Computed values

With r²SCAN, we obtain for hexagonal CaPdCu₄ (P-6m2, #187) a bulk modulus of 110 GPa.